Computed values

Experimentally, unstrained Mg (hcp, P63/mmc) has a highest zone-centre phonon of 7.23 THz (290 K, Γ3+ mode, from force-constant fit to measured phonon data).
Task: estimate the PBE+D3(BJ) result for hcp Mg (+3% (10-10) biaxial strain, out-of-plane dimension fixed) (remark: without LO-TO splitting).
Answer: ω_max(Γ) 248 cm⁻¹

Q: What does DFT-PBE give for cubic WO₃ (using the ReO₃ cell parameters) (remark: without LO-TO splitting)?
A: The ω_max(Γ) is 613 cm⁻¹.